Relaxed structures from a DFT study of these cases:
- MoO2Cl2 adsorbed on a full inhibitor layer of aniline (bound by aniline → C6H6N* + ½ H2; 3.9 per nm²) on bare cubic TaN(100), distorted
- the reaction MoO2Cl2 → MoOCl2* + O* at a full inhibitor layer of aniline (bound by aniline → C6H6N* + ½ H2; 3.9 per nm²) on bare cubic TaN(100), distorted
- the reaction MoO2Cl2 → MoO2Cl* + Cl* at a full inhibitor layer of aniline (bound by aniline → C6H6N* + ½ H2; 3.9 per nm²) on bare cubic TaN(100), distorted
- the reaction [C6H5N]H* + MoO2Cl2 → [C6H5N]MoO2Cl* + HCl at a full inhibitor layer of aniline (bound by aniline → C6H6N* + ½ H2; 3.9 per nm²) on bare cubic TaN(100), distorted
- MoO2Cl2 adsorbed on a full inhibitor layer of aniline (bound by aniline → C6H6N* + ½ H2; 3.9 per nm²), less one molecule per cell, on bare cubic TaN(100), distorted
- the reaction MoO2Cl2 → MoO2Cl* + Cl* at a full inhibitor layer of aniline (bound by aniline → C6H6N* + ½ H2; 3.9 per nm²), less one molecule per cell, on bare cubic TaN(100), distorted

They can include metastable forms and reference structures, such as a clean host or a free molecule. Learned potentials proposed many of the starting structures, and made any amorphous part.

A slab (C36Cl2H36MoN54O2Ta48, net moment 1.4 μB), relaxed in r2SCAN+rVV10 with the first 32 atoms held:
179
Lattice="12.4087 0 0 0 12.4087 0 0 0 25" pbc="T T F"
N 0 0 6
N 3.102 0 6
N 6.204 0 6
N 9.306 0 6
Ta 1.551 1.551 6
Ta 4.653 1.551 6
Ta 7.755 1.551 6
Ta 10.858 1.551 6
N 0 3.102 6
N 3.102 3.102 6
N 6.204 3.102 6
N 9.306 3.102 6
Ta 1.551 4.653 6
Ta 4.653 4.653 6
Ta 7.755 4.653 6
Ta 10.858 4.653 6
N 0 6.204 6
N 3.102 6.204 6
N 6.204 6.204 6
N 9.306 6.204 6
Ta 1.551 7.755 6
Ta 4.653 7.755 6
Ta 7.755 7.755 6
Ta 10.858 7.755 6
N 0 9.306 6
N 3.102 9.306 6
N 6.204 9.306 6
N 9.306 9.306 6
Ta 1.551 10.858 6
Ta 4.653 10.858 6
Ta 7.755 10.858 6
Ta 10.858 10.858 6
N 4.653 1.364 8.107
N 10.855 1.393 8.068
N 7.767 1.714 8.052
N 1.532 1.755 8.055
Ta 9.477 3.125 8.146
N 1.549 4.486 8.143
N 7.749 4.48 8.064
N 4.622 4.841 8.062
N 10.877 4.847 8.063
N 4.659 7.574 8.069
N 10.839 7.61 8.074
N 1.558 7.968 8.057
N 1.553 10.689 8.055
N 7.714 10.674 8.066
N 4.665 11.044 8.061
N 10.884 11.036 8.109
Ta 9.149 12.388 8.14
Ta 0.166 0.024 8.241
Ta 2.909 0.006 8.153
Ta 3.273 3.103 8.164
Ta 6.042 3.123 8.213
Ta 0.151 6.247 8.223
Ta 2.934 6.234 8.17
Ta 9.151 6.204 8.152
N 7.75 7.922 8.172
Ta 3.283 9.309 8.152
Ta 9.447 9.331 8.179
Ta 12.241 3.101 8.298
Ta 6.312 6.182 8.293
Ta 6.033 9.306 8.285
Ta 12.287 9.302 8.291
Ta 6.372 12.386 8.275
Ta 4.685 1.596 10.166
Ta 1.543 4.663 10.192
Ta 7.696 7.715 10.225
Ta 10.831 10.78 10.194
Ta 7.701 1.433 10.268
Ta 1.533 1.54 10.265
N 9.261 3.09 10.337
Ta 10.905 4.553 10.284
Ta 7.678 4.703 10.264
Ta 1.468 7.733 10.292
N 3.034 9.341 10.343
Ta 4.686 10.81 10.28
N 3.124 0.007 10.366
N 9.354 0.008 10.357
Ta 10.96 1.623 10.379
N 6.292 3.034 10.424
N 3.125 3.121 10.411
Ta 4.788 4.613 10.4
N 3.106 6.191 10.404
N 9.31 6.207 10.384
Ta 10.962 7.783 10.382
Ta 4.677 7.857 10.417
N 9.293 9.269 10.448
Ta 7.705 10.902 10.381
Ta 1.442 10.959 10.39
N 6.09 0.004 10.52
N 12.308 0.029 10.468
N 12.388 6.129 10.453
N 6.281 9.311 10.547
N 0.121 3.133 10.56
N 6.149 6.267 10.58
N 0.034 9.362 10.555
N 7.704 1.25 12.512
N 1.772 1.418 12.487
N 10.946 4.349 12.539
N 7.546 4.711 12.532
N 1.313 7.485 12.533
N 4.494 10.729 12.496
C 10.817 1.857 12.572
C 5.1 4.165 12.575
C 11.2 7.562 12.573
C 4.487 8.234 12.595
C 7.654 11.162 12.581
C 1.263 11.371 12.586
H 2.723 1.746 12.674
H 3.725 11.356 12.746
H 8.652 1.553 12.77
H 11.923 4.523 12.81
H 7.667 5.693 12.787
H 1.896 6.685 12.786
H 7.076 1.955 12.904
H 1.187 2.137 12.93
H 8.354 4.23 12.934
H 9.087 7.631 12.943
H 5.35 11.16 12.861
H 3.029 3.742 12.991
H 10.455 5.13 12.984
H 4.527 6.144 13.042
H 1.815 8.273 12.959
H 7.636 9.05 12.977
H 0.31 9.51 12.997
H 10.858 12.147 12.977
C 1.532 0.176 13.238
C 10.607 3.09 13.218
C 6.343 4.212 13.228
C 0.014 7.355 13.236
C 4.295 9.47 13.224
C 7.479 12.394 13.228
C 10.683 0.727 13.398
C 4.04 3.718 13.389
C 10.063 7.469 13.396
C 7.544 10.038 13.419
C 0.722 10.396 13.445
C 4.388 7.13 13.456
C 10.178 3.186 14.534
C 7.142 0.089 14.575
C 1.467 0.334 14.618
O 0.898 3.813 14.573
C 6.522 3.849 14.562
C 0.095 7.088 14.598
C 3.945 9.595 14.565
C 10.311 0.8 14.737
C 4.199 3.319 14.713
C 4.088 7.223 14.81
C 10.117 7.203 14.761
C 7.25 10.115 14.775
C 0.588 10.543 14.821
H 6.999 1.069 15.018
H 7.505 3.933 15.016
H 10.056 4.159 14.999
H 3.769 10.583 14.98
H 1.711 1.293 15.058
H 1.066 6.961 15.067
C 10.02 2.034 15.3
H 3.345 2.98 15.287
C 5.449 3.381 15.309
H 9.205 7.16 15.348
H 10.228 12.302 15.324
H 4.019 6.326 15.412
C 11.35 7.008 15.37
C 3.83 8.469 15.368
H 7.152 9.209 15.362
H 0.146 9.742 15.403
C 7.02 11.355 15.355
C 1.02 11.711 15.43
H 9.724 2.12 16.339
H 5.581 3.096 16.346
Mo 0.725 3.997 16.304
H 11.422 6.798 16.43
H 3.548 8.563 16.41
H 6.753 11.438 16.401
H 0.96 11.858 16.501
O 11.568 4.24 16.928
Cl 2.119 5.633 17.187
Cl 1.786 2.286 17.47

A slab (C36Cl2H36MoN54O2Ta48, net moment 1.2 μB), relaxed in r2SCAN+rVV10 with the first 32 atoms held:
179
Lattice="12.4087 0 0 0 12.4087 0 0 0 25" pbc="T T F"
N 0 0 6
N 3.102 0 6
N 6.204 0 6
N 9.306 0 6
Ta 1.551 1.551 6
Ta 4.653 1.551 6
Ta 7.755 1.551 6
Ta 10.858 1.551 6
N 0 3.102 6
N 3.102 3.102 6
N 6.204 3.102 6
N 9.306 3.102 6
Ta 1.551 4.653 6
Ta 4.653 4.653 6
Ta 7.755 4.653 6
Ta 10.858 4.653 6
N 0 6.204 6
N 3.102 6.204 6
N 6.204 6.204 6
N 9.306 6.204 6
Ta 1.551 7.755 6
Ta 4.653 7.755 6
Ta 7.755 7.755 6
Ta 10.858 7.755 6
N 0 9.306 6
N 3.102 9.306 6
N 6.204 9.306 6
N 9.306 9.306 6
Ta 1.551 10.858 6
Ta 4.653 10.858 6
Ta 7.755 10.858 6
Ta 10.858 10.858 6
N 10.846 1.362 8.047
N 7.807 4.475 8.044
N 4.588 4.85 8.048
N 1.594 7.962 8.048
Ta 0.178 0.018 8.137
N 4.683 1.408 8.139
N 1.547 1.747 8.059
N 7.756 1.737 8.059
Ta 6.045 3.173 8.15
N 1.518 4.503 8.134
N 10.858 4.847 8.059
N 4.652 7.585 8.075
N 10.815 7.586 8.069
Ta 6.011 9.319 8.144
N 1.556 10.695 8.062
N 7.747 10.672 8.064
N 10.887 11.014 8.149
N 4.654 11.059 8.062
Ta 6.399 12.401 8.144
Ta 12.207 3.098 8.158
Ta 6.331 6.168 8.196
Ta 0.155 6.26 8.164
N 7.717 7.918 8.155
Ta 12.263 9.27 8.163
Ta 2.947 0 8.272
Ta 9.157 0.002 8.252
Ta 3.234 3.12 8.254
Ta 9.472 3.096 8.266
Ta 2.961 6.237 8.282
Ta 9.162 6.208 8.288
Ta 3.26 9.32 8.284
Ta 9.428 9.306 8.278
Ta 4.592 1.607 10.195
Ta 1.631 4.692 10.2
Ta 7.805 7.717 10.225
Ta 10.747 10.771 10.224
N 12.368 0.042 10.32
Ta 7.82 1.442 10.275
Ta 1.63 1.54 10.271
N 6.246 3.013 10.334
Ta 10.786 4.58 10.281
Ta 7.719 4.668 10.252
Ta 1.521 7.714 10.283
Ta 4.579 10.805 10.28
N 6.167 12.404 10.331
Ta 10.859 1.59 10.352
N 0.051 3.122 10.356
Ta 4.698 4.606 10.378
N 12.393 6.119 10.366
N 6.177 6.276 10.436
Ta 10.866 7.753 10.368
Ta 4.564 7.864 10.428
N 6.223 9.318 10.356
N 12.405 9.36 10.381
Ta 7.816 10.888 10.363
Ta 1.565 10.995 10.394
N 3.193 0.04 10.547
N 9.209 3.088 10.484
N 2.948 9.345 10.5
N 9.409 12.393 10.517
N 3.082 3.139 10.551
N 3.147 6.2 10.558
N 9.311 6.181 10.555
N 9.263 9.25 10.608
N 7.697 1.237 12.511
N 1.72 1.448 12.511
N 10.958 4.334 12.521
N 7.491 4.747 12.506
N 1.303 7.478 12.515
N 4.505 10.728 12.507
C 10.811 1.843 12.557
C 5.058 4.167 12.561
C 11.184 7.557 12.567
C 4.48 8.24 12.612
C 7.649 11.143 12.559
C 1.265 11.397 12.566
H 11.95 4.488 12.738
H 7.527 5.75 12.701
H 8.621 1.564 12.818
H 2.638 1.819 12.763
H 1.889 6.683 12.779
H 5.395 11.122 12.828
H 3.778 11.388 12.794
H 7.034 1.925 12.873
H 1.073 2.135 12.916
H 1.8 8.271 12.936
H 7.606 9.028 12.937
H 0.326 9.514 12.903
H 2.994 3.76 13.022
H 8.321 4.355 12.952
H 10.508 5.121 12.998
H 9.077 7.627 12.979
H 10.84 12.135 12.972
H 4.543 6.153 13.067
C 1.492 0.195 13.243
C 10.62 3.079 13.204
C 6.31 4.206 13.198
C 0.005 7.345 13.215
C 4.295 9.478 13.241
C 7.468 12.371 13.211
C 10.676 0.718 13.389
C 4.012 3.722 13.396
C 10.061 7.464 13.413
C 7.516 10.013 13.387
C 0.712 10.396 13.384
C 4.404 7.139 13.48
C 10.201 3.182 14.523
C 6.513 3.819 14.522
C 7.12 0.057 14.556
C 1.392 0.323 14.624
O 0.899 3.797 14.601
C 0.103 7.067 14.576
C 3.949 9.606 14.582
C 10.306 0.797 14.73
C 4.192 3.303 14.71
C 7.212 10.081 14.74
C 4.111 7.236 14.835
C 10.132 7.187 14.774
C 0.541 10.512 14.76
H 6.976 1.034 15.004
H 7.505 3.894 14.958
H 10.093 4.158 14.988
H 1.082 6.934 15.029
H 3.772 10.595 14.996
H 1.609 1.276 15.089
C 10.029 2.033 15.292
H 3.346 2.965 15.295
C 5.455 3.341 15.282
H 7.103 9.171 15.32
H 0.097 9.695 15.317
C 6.989 11.319 15.328
H 10.215 12.3 15.317
H 4.053 6.341 15.441
C 11.373 6.983 15.365
H 9.227 7.143 15.371
C 3.841 8.482 15.388
C 0.946 11.674 15.401
H 9.736 2.125 16.33
H 5.606 3.036 16.311
Mo 0.734 3.982 16.33
H 11.46 6.765 16.422
H 3.559 8.577 16.43
H 6.717 11.396 16.373
H 0.861 11.795 16.474
O 11.577 4.21 16.957
Cl 2.115 5.638 17.194
Cl 1.812 2.275 17.485

A slab (C36Cl2H36MoN54O2Ta48, net moment 0.2 μB), relaxed in r2SCAN+rVV10 with the first 32 atoms held:
179
Lattice="12.4087 0 0 0 12.4087 0 0 0 25" pbc="T T F"
N 0 0 6
N 3.102 0 6
N 6.204 0 6
N 9.306 0 6
Ta 1.551 1.551 6
Ta 4.653 1.551 6
Ta 7.755 1.551 6
Ta 10.858 1.551 6
N 0 3.102 6
N 3.102 3.102 6
N 6.204 3.102 6
N 9.306 3.102 6
Ta 1.551 4.653 6
Ta 4.653 4.653 6
Ta 7.755 4.653 6
Ta 10.858 4.653 6
N 0 6.204 6
N 3.102 6.204 6
N 6.204 6.204 6
N 9.306 6.204 6
Ta 1.551 7.755 6
Ta 4.653 7.755 6
Ta 7.755 7.755 6
Ta 10.858 7.755 6
N 0 9.306 6
N 3.102 9.306 6
N 6.204 9.306 6
N 9.306 9.306 6
Ta 1.551 10.858 6
Ta 4.653 10.858 6
Ta 7.755 10.858 6
Ta 10.858 10.858 6
N 1.534 1.718 8.05
N 4.508 4.759 8.039
N 10.89 4.808 8.029
N 4.665 7.589 8.048
Ta 0.144 0.017 8.097
Ta 6.4 0.023 8.126
Ta 9.124 0.004 8.125
N 10.852 1.354 8.052
N 7.782 1.774 8.053
N 1.538 4.476 8.125
N 7.97 4.586 8.055
Ta 6.248 6.056 8.132
Ta 2.922 6.242 8.135
Ta 9.346 6.383 8.116
N 7.645 7.79 8.132
N 1.552 8 8.108
Ta 9.412 9.162 8.126
N 1.569 10.72 8.095
N 7.757 10.689 8.122
N 10.85 10.917 8.124
N 4.671 11.078 8.062
Ta 2.974 0.015 8.25
N 4.726 1.497 8.16
Ta 6.175 3.258 8.213
Ta 0.209 6.262 8.169
N 10.979 7.649 8.222
Ta 6.044 9.334 8.169
Ta 3.209 3.083 8.311
Ta 12.225 3.06 8.282
Ta 3.264 9.324 8.294
Ta 12.265 9.266 8.321
Ta 9.511 3.068 8.389
N 0.032 0.039 10.219
Ta 4.63 1.61 10.225
Ta 1.615 4.494 10.182
Ta 10.858 4.79 10.225
N 9.194 6.139 10.225
N 9.214 9.421 10.232
N 6.168 0.034 10.317
N 9.258 0.047 10.263
Ta 1.633 1.511 10.256
Ta 7.773 1.519 10.251
Ta 7.716 4.56 10.253
N 0.133 6.097 10.324
N 3.196 6.145 10.31
N 6.226 6.237 10.335
Ta 4.614 10.799 10.28
Ta 4.71 4.563 10.375
Ta 1.569 7.592 10.412
Ta 4.684 7.929 10.359
N 0.062 9.383 10.401
N 6.274 9.356 10.403
Ta 1.685 10.959 10.363
Ta 10.748 11.012 10.439
N 3.235 0.057 10.525
N 6.229 2.983 10.475
Ta 7.838 7.686 10.453
N 3.009 9.282 10.537
N 0.091 3.126 10.612
N 3.135 3.079 10.644
N 9.26 3.165 10.648
Ta 7.7 10.864 10.605
Ta 10.883 1.933 10.915
O 10.61 7.86 12.073
O 8.013 7.781 12.28
Ta 12.007 8.978 12.339
Mo 9.324 9.479 12.312
N 10.921 5.184 12.37
H 2.689 6.081 12.391
N 7.824 1.347 12.514
N 1.513 1.362 12.507
N 7.454 4.815 12.51
H 11.892 5.471 12.526
H 10.431 6.088 12.477
N 4.619 10.753 12.506
Cl 10.87 12.402 12.477
C 5.063 4.138 12.583
H 7.391 5.839 12.615
N 2.131 6.924 12.551
C 4.815 8.273 12.581
C 1.587 11.27 12.603
H 2.88 7.603 12.744
C 7.649 11.246 12.725
H 0.701 1.923 12.793
H 2.327 1.894 12.818
H 7.051 1.935 12.838
H 8.665 1.871 12.788
H 3.8 11.286 12.806
H 5.449 11.293 12.774
H 3.054 3.56 13.011
H 8.314 4.558 12.998
H 5.163 6.211 12.996
C 10.789 2.846 13.147
H 1.9 9.209 13.081
C 6.331 4.191 13.199
C 1.499 0.107 13.26
C 7.809 0.123 13.326
C 4.672 9.496 13.25
C 4.069 3.563 13.396
C 10.591 4.225 13.389
C 5.041 7.185 13.443
H 7.119 9.232 13.389
C 1.659 10.184 13.498
C 7.545 10.18 13.69
C 1.371 6.743 13.775
C 0.263 7.555 13.999
Cl 10.705 10.01 14.316
H 10.942 1.049 14.368
C 10.736 2.108 14.358
C 6.582 3.686 14.473
H 2.744 5.237 14.465
C 1.424 0.236 14.639
C 10.167 4.768 14.6
C 4.65 9.608 14.638
C 7.894 0.316 14.687
C 4.293 3.037 14.667
C 1.849 5.804 14.689
H 9.985 5.836 14.654
C 5.058 7.267 14.828
H 7.583 3.765 14.889
C 1.585 10.282 14.889
H 1.329 1.229 15.071
H 7.988 1.325 15.069
C 7.672 10.384 15.082
H 4.517 10.588 15.087
H 3.473 2.603 15.23
C 5.568 3.081 15.208
C 12.052 7.352 15.248
H 5.225 6.371 15.418
C 4.829 8.494 15.44
H 11.18 7.94 15.507
H 1.633 9.382 15.491
C 1.45 11.526 15.469
C 10.4 2.639 15.603
C 7.865 11.643 15.583
C 10.049 3.971 15.727
H 7.58 9.529 15.741
C 1.208 5.644 15.908
H 5.776 2.671 16.189
C 0.101 6.434 16.186
H 10.384 1.979 16.464
H 4.809 8.587 16.52
H 1.374 11.639 16.543
H 1.577 4.922 16.627
H 7.961 11.818 16.648
H 9.735 4.394 16.674
H 11.99 6.327 17.133

A slab (C36Cl2H36MoN54O2Ta48), relaxed in r2SCAN+rVV10 with the first 32 atoms held:
179
Lattice="12.4087 0 0 0 12.4087 0 0 0 25" pbc="T T F"
N 0 0 6
N 3.102 0 6
N 6.204 0 6
N 9.306 0 6
Ta 1.551 1.551 6
Ta 4.653 1.551 6
Ta 7.755 1.551 6
Ta 10.858 1.551 6
N 0 3.102 6
N 3.102 3.102 6
N 6.204 3.102 6
N 9.306 3.102 6
Ta 1.551 4.653 6
Ta 4.653 4.653 6
Ta 7.755 4.653 6
Ta 10.858 4.653 6
N 0 6.204 6
N 3.102 6.204 6
N 6.204 6.204 6
N 9.306 6.204 6
Ta 1.551 7.755 6
Ta 4.653 7.755 6
Ta 7.755 7.755 6
Ta 10.858 7.755 6
N 0 9.306 6
N 3.102 9.306 6
N 6.204 9.306 6
N 9.306 9.306 6
Ta 1.551 10.858 6
Ta 4.653 10.858 6
Ta 7.755 10.858 6
Ta 10.858 10.858 6
N 1.374 1.515 8.046
N 7.817 4.616 8.02
N 10.798 4.878 8.05
N 4.64 10.822 8.042
N 4.899 1.38 8.138
N 10.777 1.39 8.076
N 7.785 1.56 8.062
N 1.614 4.493 8.115
N 4.612 4.776 8.081
Ta 9.114 6.401 8.149
N 10.837 7.724 8.058
N 4.682 7.815 8.067
N 1.442 7.977 8.066
Ta 12.214 9.467 8.127
N 1.559 10.872 8.08
Ta 6.423 12.168 8.146
Ta 12.207 12.199 8.127
Ta 3.098 0.096 8.193
Ta 3.19 2.952 8.17
Ta 9.474 3.107 8.194
Ta 12.231 3.089 8.225
Ta 0.126 6.223 8.174
Ta 3.002 6.31 8.152
Ta 6.375 6.347 8.178
Ta 6.401 9.342 8.209
Ta 9.247 9.361 8.21
Ta 9.272 12.163 8.219
Ta 6.163 3.197 8.27
Ta 3.115 9.288 8.445
N 7.767 7.845 8.913
N 7.806 10.778 9.025
N 10.764 10.817 8.957
Ta 1.562 4.723 10.146
Ta 4.703 1.646 10.177
Ta 1.65 1.683 10.244
Ta 7.681 1.699 10.241
Ta 10.925 4.509 10.243
Ta 7.667 4.637 10.235
N 12.086 8.848 10.208
N 0.071 0.037 10.347
Ta 1.472 7.702 10.285
Ta 4.561 10.825 10.314
N 6.225 0.075 10.36
N 9.249 0.266 10.367
Ta 10.959 1.623 10.361
N 9.296 3.14 10.412
N 9.345 6.101 10.366
N 12.376 6.125 10.437
N 6.089 6.301 10.432
N 3.234 0.166 10.521
N 0.155 3.153 10.459
N 3.151 3.225 10.462
Ta 4.759 4.634 10.452
N 3.093 6.176 10.519
Ta 4.386 7.92 10.524
N 9.276 9.207 10.501
N 6.158 3.113 10.557
N 6.077 9.372 10.553
N 2.689 9.597 10.551
Ta 7.49 8.029 10.914
Ta 11.133 10.502 10.932
Ta 10.675 7.566 10.971
Ta 8.099 11.058 11.072
Ta 1.642 11.327 11.111
O 0.248 10.487 12.155
O 9.79 10.947 12.242
N 7.79 1.696 12.501
N 1.719 1.956 12.499
N 11 4.3 12.482
N 7.581 4.72 12.478
N 1.178 7.955 12.5
H 0.883 8.955 12.454
N 4.612 10.812 12.519
C 11.029 1.817 12.599
H 0.794 2.373 12.649
H 2.402 2.697 12.643
Mo 9.256 9.042 12.644
H 8.78 1.918 12.654
C 5.098 4.407 12.665
H 11.926 4.687 12.689
H 7.834 5.697 12.686
C 4.268 8.348 12.69
H 5.564 11.173 12.729
H 7.255 2.516 12.775
H 8.343 4.173 12.88
H 10.41 5.011 12.915
H 2.111 7.952 12.919
H 3.982 11.526 12.897
C 11.302 7.173 13.033
C 7.345 11.728 13.125
H 11.315 12.148 13.131
C 10.86 3.054 13.24
H 3.027 4.213 13.196
H 3.902 6.309 13.185
C 1.923 12.02 13.197
C 6.364 4.473 13.268
C 4.423 9.599 13.303
C 0.241 7.345 13.418
Cl 7.368 7.566 13.395
C 7.445 0.666 13.485
C 11.083 0.725 13.493
C 1.88 0.958 13.541
C 4.049 4.163 13.571
C 4.086 7.287 13.593
H 9.422 6.53 13.877
C 10.472 6.701 14.073
H 7.027 9.817 14.052
H 1.762 10.063 14.099
C 7.138 10.875 14.224
C 1.829 11.126 14.283
C 10.613 3.185 14.608
C 6.556 4.383 14.645
C 0.699 7.08 14.703
C 4.424 9.769 14.685
C 7.335 1.125 14.792
C 10.841 0.822 14.857
C 1.823 1.408 14.857
C 4.223 4 14.94
H 1.74 7.261 14.94
H 7.46 2.179 14.997
H 10.497 4.172 15.036
C 4.126 7.425 14.974
Cl 9.842 9.579 14.96
H 1.726 2.471 15.051
H 7.556 4.513 15.052
H 4.525 10.766 15.092
C 10.568 2.059 15.419
C 10.905 6.463 15.373
C 5.49 4.123 15.49
C 4.299 8.681 15.534
C 7.034 11.301 15.543
H 10.848 12.326 15.454
H 3.369 3.823 15.582
H 4.004 6.552 15.604
C 1.781 11.549 15.601
C 12.237 6.641 15.693
C 7.123 0.239 15.836
C 1.795 0.498 15.898
H 10.187 6.165 16.129
H 6.901 10.565 16.327
H 1.708 10.813 16.394
H 10.352 2.159 16.476
H 5.647 4.032 16.558
H 4.322 8.821 16.608
H 0.191 6.471 16.7
H 7.054 0.601 16.855
H 1.73 0.842 16.923

A slab (C36Cl2H36MoN54O2Ta48, net moment 0.6 μB), relaxed in r2SCAN+rVV10 with the first 32 atoms held:
179
Lattice="12.4087 0 0 0 12.4087 0 0 0 25" pbc="T T F"
N 0 0 6
N 3.102 0 6
N 6.204 0 6
N 9.306 0 6
Ta 1.551 1.551 6
Ta 4.653 1.551 6
Ta 7.755 1.551 6
Ta 10.858 1.551 6
N 0 3.102 6
N 3.102 3.102 6
N 6.204 3.102 6
N 9.306 3.102 6
Ta 1.551 4.653 6
Ta 4.653 4.653 6
Ta 7.755 4.653 6
Ta 10.858 4.653 6
N 0 6.204 6
N 3.102 6.204 6
N 6.204 6.204 6
N 9.306 6.204 6
Ta 1.551 7.755 6
Ta 4.653 7.755 6
Ta 7.755 7.755 6
Ta 10.858 7.755 6
N 0 9.306 6
N 3.102 9.306 6
N 6.204 9.306 6
N 9.306 9.306 6
Ta 1.551 10.858 6
Ta 4.653 10.858 6
Ta 7.755 10.858 6
Ta 10.858 10.858 6
N 10.895 1.367 8.049
N 1.526 1.743 8.048
N 7.721 1.727 8.047
N 4.674 7.58 8.04
Ta 9.139 0.018 8.149
N 4.657 1.383 8.12
Ta 3.272 3.115 8.147
N 1.548 4.5 8.128
N 7.792 4.458 8.076
N 4.616 4.848 8.058
N 10.841 4.834 8.063
N 10.841 7.593 8.069
N 7.723 7.922 8.142
N 1.556 7.967 8.057
Ta 9.44 9.295 8.145
N 1.557 10.678 8.057
N 7.744 10.699 8.069
N 10.838 11.026 8.133
N 4.661 11.051 8.058
Ta 0.163 0.003 8.246
Ta 2.919 0.005 8.152
Ta 6.05 3.143 8.244
Ta 9.475 3.079 8.15
Ta 2.943 6.244 8.181
Ta 6.356 6.172 8.201
Ta 9.113 6.215 8.156
Ta 0.132 6.256 8.235
Ta 3.28 9.313 8.171
Ta 12.234 3.1 8.26
Ta 6.044 9.308 8.275
Ta 12.273 9.297 8.287
Ta 6.365 12.387 8.301
Ta 4.71 1.601 10.183
Ta 1.515 4.639 10.175
Ta 10.911 10.795 10.197
Ta 1.53 1.478 10.257
Ta 7.715 1.519 10.259
Ta 10.892 1.575 10.335
N 9.252 3.128 10.348
Ta 10.934 4.517 10.266
Ta 7.652 4.749 10.304
N 9.338 6.18 10.332
Ta 1.436 7.673 10.299
Ta 4.678 10.844 10.277
N 3.132 0.007 10.367
N 9.348 0.001 10.375
N 3.094 3.086 10.386
Ta 4.707 4.602 10.361
N 3.071 6.18 10.415
N 6.061 6.281 10.396
Ta 10.931 7.793 10.386
Ta 4.634 7.887 10.388
N 3.021 9.347 10.356
N 9.309 9.332 10.386
Ta 1.467 10.908 10.383
Ta 7.691 10.999 10.434
N 12.318 0.005 10.488
N 0.11 3.06 10.504
N 6.27 3.084 10.466
N 12.348 6.106 10.455
Ta 7.706 7.75 10.465
N 6.267 9.358 10.51
N 6.099 0.06 10.563
N 0.052 9.332 10.557
H 6.704 5.847 12.259
O 7.813 7.552 12.283
N 1.763 1.322 12.486
N 7.886 1.478 12.466
C 10.951 1.769 12.548
N 10.976 4.246 12.5
N 1.21 7.227 12.524
N 4.625 10.74 12.498
H 8.842 1.833 12.619
C 4.911 4.22 12.557
H 1.645 6.306 12.627
C 11.154 7.69 12.614
C 4.45 8.246 12.571
C 1.422 11.263 12.586
C 7.689 11.395 12.649
H 2.591 1.869 12.737
N 7.226 5.076 12.683
H 2.827 3.807 12.845
H 10.025 4.462 12.821
H 5.498 11.186 12.803
H 3.866 11.352 12.807
H 0.976 1.856 12.871
H 7.268 2.189 12.868
H 11.53 4.997 12.919
H 4.147 6.168 12.971
H 1.851 7.832 13.049
H 10.689 12.077 12.974
H 0.618 9.355 13.06
C 1.782 0.051 13.221
C 11.278 2.98 13.176
C 12.319 7.243 13.232
H 9.451 8.87 13.192
H 7.407 9.332 13.184
C 4.491 9.478 13.236
C 7.758 0.254 13.258
C 3.815 3.762 13.307
C 6.144 4.308 13.263
C 10.969 0.637 13.385
C 4.231 7.146 13.417
C 10.09 8.066 13.536
C 1.077 10.234 13.478
C 7.553 10.333 13.567
Mo 8.33 6.558 13.913
C 11.764 3.043 14.479
C 6.26 3.777 14.549
C 2.03 0.133 14.59
C 7.755 0.446 14.635
C 3.906 3.325 14.627
C 12.407 6.943 14.617
C 4.406 9.595 14.618
C 11.326 0.694 14.725
C 4.114 7.236 14.8
H 12.045 3.999 14.907
C 10.172 7.764 14.925
C 1.217 10.317 14.857
C 7.537 10.501 14.949
H 2.363 1.072 15.014
H 7.851 1.45 15.033
H 0.94 6.576 15.016
O 7.261 7.249 14.973
H 7.214 3.821 15.055
Cl 9.35 4.74 15.09
H 4.478 10.579 15.069
H 3.012 3.042 15.173
C 5.154 3.276 15.227
C 11.784 1.891 15.259
H 11.301 12.205 15.33
H 3.972 6.332 15.384
C 11.34 7.162 15.447
C 4.217 8.476 15.413
C 1.774 11.458 15.416
H 0.919 9.481 15.481
C 7.653 11.77 15.493
H 9.488 8.244 15.618
H 7.401 9.632 15.584
H 5.276 2.902 16.237
H 12.126 1.943 16.286
H 11.407 6.932 16.503
H 4.157 8.575 16.491
H 1.957 11.529 16.482
H 7.655 11.925 16.566
Cl 8.416 2.662 17.653
H 8.035 1.864 18.579
